With DFT (PBEsol), we obtain for a Zr2Ni3Sn2(11-20) slab (No. 160) (film 4.3 angstroms in thickness) a density of states N(E) averaged over approximately EF ± 0.2 eV of 1.192 states/eV per atom.
Calculations on Ti3Mo5 (No. 12) with vdW-DF3-opt1 yield a density of states N(E) averaged over approximately EF ± 0.2 eV of 1.071 states/eV per atom.
Calculations on MoAl (No. 129) with LDA+SOC yield a density of states N(E) averaged over approximately EF ± 0.2 eV of 0.492 states/eV per atom and a Fermi-surface average of vF of 4.193 10⁵ m/s.
Calculations on the (101) surface of Ga8Sn (I4/mmm) (8.0 Å film) with DFT-LDA (remark: doubtful) yield a density of states N(E) averaged over approximately EF ± 0.2 eV of 0.440 states/eV per atom.
With HISS, we obtain for a Fe3Si4(010) slab (No. 12) (film 3.6 angstroms in thickness) a density of states N(E) averaged over approximately EF ± 0.2 eV of 0.217 states/eV per atom, a spin polarization near EF of 48.60 % and a largest atomic spin magnetic moment of 2.940 μB.
Calculations on a TaGa2Al(100) slab (No. 139) (film 7.6 angstroms in thickness) with DFT (PBEsol) yield a density of states N(E) averaged over approximately EF ± 0.2 eV of 0.488 states/eV per atom.
With r2SCAN+D3(BJ)-ATM, we obtain for a Zr3MoAl2N2(11-20) slab (No. 156) (film 7.9 angstroms in thickness) a density of states N(E) averaged over approximately EF ± 0.2 eV of 0.520 states/eV per atom.
Calculations on a LiCeCu2P2(11-20) slab (No. 164) (film 7.9 angstroms in thickness) with PBEsol+SOC yield a density of states N(E) averaged over approximately EF ± 0.2 eV of 1.433 states/eV per atom, a largest atomic spin magnetic moment of 0.842 μB and a maximum magnitude of the site-projected orbital moment of 0.698 μB.
Calculations on a (111)-cut slab of YbPb3 (~8 Å thick, outermost Pb replaced by Pd) with HISS (remark: doubtful) yield a density of states N(E) averaged over approximately EF ± 0.2 eV of 0.345 states/eV per atom.
Calculations on a Pd2Cu7(11-20) slab (No. 162) (film 9.0 angstroms in thickness) with HISS yield a density of states N(E) averaged over approximately EF ± 0.2 eV of 0.213 states/eV per atom.
Calculations on a (110)-cut slab of Fe3PtNi2 (slab thickness of about 7 Å, indexed in the ordered cell, Fe atoms nearest the surface replaced with Ru) with HSE06 hybrid DFT yield a density of states N(E) averaged over approximately EF ± 0.2 eV of 0.419 states/eV per atom, a spin polarization near EF of -22.01 % and a largest atomic spin magnetic moment of 3.340 μB.
Calculations on a Ca3Ag2Zn(101) slab (No. 123) (film 6.9 angstroms in thickness) with r2SCAN meta-GGA (remark: doubtful) yield a density of states N(E) averaged over approximately EF ± 0.2 eV of 0.663 states/eV per atom.